{"formula": "SrHgZn2F8", "sg": "I-4", "xc": "r2SCAN", "atomic volume [Å³/atom]": 13.7}
{"formula": "Na2Cr2PaS6", "sg": "C2/m, no. 12", "xc": "r2SCAN", "density of states at the Fermi level [per eV per atom]": 0.39}
{"formula": "dihydroxyaluminum sodium carbonate", "sg": "Imma, no. 74", "xc": "r2SCAN", "average Bader charge of Na [e]": 0.90, "average Bader charge of Al [e]": 2.60, "average Bader charge of H [e]": 0.65, "average Bader charge of C [e]": 2.36, "average Bader charge of O [e]": -1.43}
{"formula": "Sr2Sc2O5", "sg": "C2/m, no. 12", "xc": "GW (G₀W₀@r2SCAN)", "calculated energy band gap [eV]": 5.80}
{"formula": "K3Cu2MgF9", "sg": "P4/mmm, no. 123", "xc": "r2SCAN", "distance between the nearest magnesium and fluorine atoms [angstrom]": 1.99, "distance between the nearest copper and fluorine atoms [angstrom]": 2.00, "distance between the nearest potassium and fluorine atoms [angstrom]": 2.82}
{"formula": "CuPtF6", "sg": "P-1, no. 2", "xc": "r2SCAN", "K0 [GPa]": 45}
{"formula": "U2Re2C3", "sg": "C2/m, no. 12", "xc": "r2SCAN", "magnetic moment per atom [μB/atom]": 0.00}
{"formula": "TiNiRhPt", "sg": "Pmmm, no. 47", "xc": "r2SCAN", "d ln M/d ln V": 1.66, "bulk modulus B [GPa]": 238}